Calculated properties

Calculations on initially bare 4H-SiC(11-20), after adsorbing 0.9 HF per nm² (1.07 nm² cell) with RPBE//r2SCAN+rVV10 (remark: r2SCAN+rVV10 missed its lab check on level shifts) yield a vacuum potential energy step change from the unmodified surface, relative to the deep-slab potential of 0.05 eV.
With rev-vdW-DF2//r2SCAN+rVV10, we obtain for the removal of one surface atom as GaF3(g) on GaN(10-10) with a 1:1 F:Ga and 1:1 H:N top-layer termination, after HF adsorption of 8.1 nm⁻² (0.99 nm² surface cell) (remark: not checked against measurements; a rebuilt layer, which a real surface needn't reach; an upper bound) an E_removal (easiest site found, any ligands from the surface) of 2.23 eV.
Calculations on the reaction Ru(CH2CHCHCH2)(PhEt)* → Ru(cyclo[C(CH2CH2)CHCHCHCHCH])(CH2CHCHCH2)* + H* on Ru(10-15) precovered with 1.2 PhEt per nm² (1.69 nm² cell, PhEt: ethylbenzene) with rev-vdW-DF2 (remark: this method missed its lab check on clean surfaces' barriers; an adsorbate's ring lies on the surface, and has nearly left its metal; the barrier may be too high, as the path starts above the reactants' lowest state) yield an Ea from the adsorbed reactant of 0.96 eV.
Calculations on an O vacancy paired with Cu substituting for Zn in zincite (ZnO) (net magnetization 1 μB (q = +2), 0 μB (q = +1)) with HISS (remark: such values missed their lab check) yield an E_rel (q = +2, from the q = +1 geometry) of 0.98 eV, a Huang–Rhys factor in charge state +2, starting from the geometry of charge state +1 of 25, a ħω_eff, charge state q = +2, along the +2/+1 configuration coordinate of 35 meV, an E_rel (q = +1, from the q = +2 geometry) of 0.93 eV, a Huang–Rhys factor in charge state +1, starting from the geometry of charge state +2 of 25 and a ħω_eff, charge state q = +1, along the +2/+1 configuration coordinate of 32 meV.
With r²SCAN, we obtain for interstitial F next to interstitial O in diamond cubic Si [Fd-3m] (net spin 0 μB at charge +1 and 1 μB at charge 0) (remark: one charge is never the lowest (negative U)) a mass-weighted structural difference ΔQ = (Σ mi ΔR_i²)^½ between charge states +1 and 0 of 2.80 amu^½ Å and a ΔR_max between charge states +1 and 0 of 0.43 Å.
With r2SCAN on r2SCAN+rVV10 geometries, we obtain for a C atom (bonded to 3 H and C; one of 4 alike) of intact adsorbed Si(OEt)4 on clean m-HfO2(-111) (surface coverage 0.76 nm⁻²) a ground-state partial charge on C from Bader analysis of 0.08 e, a C Bader charge (core-hole state, incl. hole charge) of -1.13 e, a screening electrons gained by the adsorbate with the core hole (Bader count, which overstates charge transfer) of 0.10 and an initial-state C 1s CLS range over like atoms (max − min) of 0.17 eV.
Calculations on the band of the symmetric N-C stretch of CH3 bonded to N (mixed with the rock of CH3 bonded to N; Si-N stretch of N bonded to two C and Si; the higher in wavenumber of 2 such; one mode per cell) at the reacting site after the step O-H* + SiMe2(NMe2)2 → O-SiMe(NMe2)2* + CH4 on amorphous SiO2 surface with 4.1 OH groups per nm² (cell area 1.5 nm²) with rev-vdW-DF2 (remark: not checked against measurements; one small patch, and a learned potential made the glass; the product may have lower forms) yield an IR intensity per cell with the field normal to the surface of 9.5 km/mol.
Calculations on C on N's site next to Hf on Al's site in wurtzite AlN [P63mc] (in its lowest form at each charge) with HSE (remark: not checked against measurements) yield a ΔE^f (q = -1, EF = Ev, hydrostatic, ΔV/V0 = -1.5%) of 270 meV, a change in defect formation energy at -2% biaxial strain in the (001) plane for charge state -1, with the Fermi level at the VBM of 824 meV, a change in defect formation energy at -1% strain under uniaxial stress along [100] for charge state -1, most favorable orientation, Fermi level at the VBM of 144 meV and a change in defect formation energy at +1% strain under uniaxial stress along [100] for charge state -1, most favorable orientation, Fermi level at the VBM of -158 meV.
With HSE06 on r2SCAN+rVV10 geometries, we obtain for a 5-layer stack of H-MoTe2 in AbA BcB CaC BcB CaC stacking (site order: bottom to top, uppercase = anion) (remark: not checked against measurements) a ΔV (electrostatic potential averaged over atomic sites, layer 2 − layer 1, counted from the bottom) of -43.9 mV, a ΔV (electrostatic potential averaged over atomic sites, layer 3 − layer 2, counted from the bottom) of -51.2 mV, a ΔV (electrostatic potential averaged over atomic sites, layer 4 − layer 3, counted from the bottom) of 48.8 mV and a ΔV (electrostatic potential averaged over atomic sites, layer 5 − layer 4, counted from the bottom) of -57.5 mV.
Calculations on chlorine-doped c-SrTiO3 (Pm-3m) (Cl on 2.08% of O sites, 1.0×10²¹ Cl atoms per cm³) (neutral dopants arranged periodically, fixed undoped r2SCAN cell, without spin-orbit interaction) with TASK on r2SCAN geometries (remark: the same calculation in HSE06 missed its lab check; forms that distort the whole host were lower) yield an EF − EV of 2.970 eV, an electron conductivity effective mass of 0.767 m_0 and a ħω_p of 1.37 eV.
Calculations on a vacuum-separated Hf0.5Zr0.5O2 (111) slab containing 6 cation planes and constructed from the non-centrosymmetric orthorhombic structure (space group Pca2_1) (polar axis c, Hf and Zr in alternate planes, 1×2 cell, with 2 × (OH⁻ added on the positive face and H⁺ added on the negative face), doped with 1 Si for Hf per 91 Å² cell, dopants in the middle layers) with r2SCAN+rVV10 (remark: not checked against measurements) yield a mean change on doping in the bond vectors of cation layer 1, counted from the polarization's positive face of 0.01 Å, a mean change on doping in the bond vectors of cation layer 2, counted from the polarization's positive face of 0.02 Å, a mean change on doping in the bond vectors of cation layer 3, counted from the polarization's positive face of 0.05 Å, a mean change on doping in the bond vectors of cation layer 4, counted from the polarization's positive face of 0.17 Å, a mean change on doping in the bond vectors of cation layer 5, counted from the polarization's positive face of 0.07 Å and a mean change on doping in the bond vectors of cation layer 6, counted from the polarization's positive face of 0.03 Å.
Calculations on Al on Zr's site next to Y on Zr's site in HfZrO4 [Pc] (polar orthorhombic phase, Hf and Zr in alternate (001) planes, charge 0, atom: Al with 6 O at 1.84 to 2.17 Å, part of the defect) with r2SCAN ΔSCF (remark: such values missed their lab check, which had only other elements) yield a ΔEB(Al 2p) relative to Al_Hf (q = -1) of 0.29 eV, an initial-state Al 2p binding-energy shift with respect to the Al_Hf defect with charge -1 of 0.20 eV and a core-hole screening contribution to the Al 2p binding-energy shift with respect to substitutional Al_Hf with charge -1 of 0.09 eV.
Calculations on the germanium (111) surface, fully chlorine-terminated with one Cl per top Ge atom, after adsorbing 3.2 Cl per nm² (1.25 nm² surface cell) with HSE06//r2SCAN+rVV10 (remark: a rebuilt layer, which a real surface needn't reach; r2SCAN+rVV10 missed its lab check on level shifts) yield a vacuum potential energy step change from the unmodified surface, relative to the deep-slab potential of 0.28 eV.
With HSE06-D3(BJ)//r2SCAN+rVV10, we obtain for the reaction Cl* + H* → HCl(g) (recombinative desorption) at two bonded surface atoms (In-Cl and P-H) on otherwise clean InP(110) surface (1.47 nm² surface cell) (remark: r2SCAN+rVV10 missed its lab check on barriers) an Ea of 1.42 eV, a reverse activation barrier measured from the adsorbed final state of 0.24 eV and an overall activation energy, largest rise from any state to a later one, with desorption included of 1.56 eV.
Calculations on Ni(CH3C(O)CHC(CH2)O)(acac) adsorbed on Al-terminated Ni2Al3(10-11) (acac: acetylacetonate) with rev-vdW-DF2 yield a net Bader charge of the adsorbate of -5.10 e, a work function shift on adsorption at 1 adsorbate per 1.93 nm² of -0.44 eV and a highest harmonic wavenumber of the adsorbate of 3099 cm^-1.
With RPBE//r2SCAN+rVV10, we obtain for the reaction Hf(Me2amd)2* + 2 F* → Hf vacancy + HfF2(Me2amd)2(g) (Me2amd = N,N'-dimethylacetamidinate) at a top Hf atom (originally bonded to 6 F) on glassy HfF4 (1.39 nm² surface cell) (remark: not checked against measurements; a state may be metastable; one site of one small amorphous model) an energy to desorb the etch product of -0.68 eV.
With r²SCAN, we obtain for Cu3Sn [Pmmn, orthorhombic] (D0a, axes ordered b < c < a, shear system (010)[001] with the remaining five stress components relaxed) (remark: not checked against measurements) an engineering shear strain γm corresponding to the stress maximum of 12.2 %.
With DD-PBE0 on HSE06 geometries, we obtain for Sc substituting for Zr paired with Nb substituting for Zr in monoclinic ZrO2 [P2_1/c, monoclinic] (charge +1, spin 1/2, about C1 symmetry, nucleus: Zr with 7 O at 2.04 to 2.27 Å, 2.18 Å from the atom with the most spin) (remark: a lower, rearranged state exists; the isotropic part is numerically unsure by about 3 MHz; the isotropic part lacks core polarization) a ⁹¹Zr isotropic hyperfine coupling constant of 9.73 MHz.
With G0W0@ωB97X-D3(BJ)//ωB97X-D3(BJ), we obtain for gaseous AsO2Cl (name: chlorodioxoarsenic) a vertical ionization energy from occupied level 7 (counted from the HOMO, degenerate levels as one) of 15.9 eV and a vertical ionization energy from occupied level 8 (counted from the HOMO, degenerate levels as one) of 19.4 eV.
With harmonic transition-state theory on rev-vdW-DF2, we obtain for the reaction HfCp2N* + H* → HfCpN* + CpH* on Hf/N-terminated HfN(100) (remark: this method missed its lab check on barriers; an adsorbate's ring lies on the surface, and has nearly left its metal; the saddle is only one stage's, and another may be higher; the barrier may be far too high, as the path may not begin at the reactant's lowest pose; DFT didn't follow the whole path) a log₁₀(k1/s⁻¹), forward step, per site with θ = 1 for each adsorbed reactant, T = 200 °C of -10.8, a log₁₀(k1/s⁻¹), forward step, per site with θ = 1 for each adsorbed reactant, T = 300 °C of -6.6 and a log₁₀(k1/s⁻¹), forward step, per site with θ = 1 for each adsorbed reactant, T = 400 °C of -3.6.
With B3LYP-D4/C-PCM, we obtain for the aqueous cleavage of the Si-O bond of Si(C(CH3)3)(OH)2-OSiH3 (a cluster model of a low-k film or a silane's monolayer) by acid hydrolysis with H3O⁺ (3 further explicit waters, etchant at 1 mol/L, associative path) (remark: this method missed its lab check; probably too high, as the hydronium must stay beside the bond) a free energy difference at 25 °C between the two points that fix the ωB97M-V barrier (upper minus lower) of 116.3 kJ/mol.
Calculations on the Co-Ti pair (Co on Cu's site and Ti on Cu's site) in Cu [Fm-3m] (108-site supercell, 3.60 Å apart, on lattice sites 3.57 Å apart, sharing 4 host neighbours) with r²SCAN yield a relaxation volume change ΔV_rel on pairing of -0.1 Å3, a largest displacement among the host lattice atoms of 0.05 Å, a q_Bader(Co) of 0.20 e, a nearest Co–Cu separation of 2.53 Å, a Co off-site displacement of 0.01 Å and a q_Bader(Ti) of 1.39 e.
With r2SCAN-D4/SMD//B3LYP-D4 with no outer waters and a literature proton hydration energy, we obtain for the aqueous equilibrium [Pb(H3SiO4)(H2O)3]⁺ ⇌ [Pb(H3SiO4)(OH)(H2O)2] + H⁺ (ligand, in any protonation state: silicate) (remark: the same calculation in ωB97M-V/SMD missed its lab check; the method's mean absolute error on like measurements is 4.0 log units) a pK_a at 25 °C of 6.3.
Calculations on Ge substituting for La paired with F substituting for O in A-type La2O3 (q = -1, S = 1/2, 4-fold coordinated O site with a mean La–O distance of 2.39 Å, approximate C1 symmetry) with PBEsol on HSE06 geometries (remark: this charge is never the stable one) yield a combined contribution of all fluorine atoms to the net spin magnetisation of 0.01 electrons, a combined contribution of all germanium atoms to the net spin magnetisation of 0.43 electrons, a combined contribution of all lanthanum atoms to the net spin magnetisation of 0.21 electrons and a combined contribution of all oxygen atoms to the net spin magnetisation of 0.35 electrons.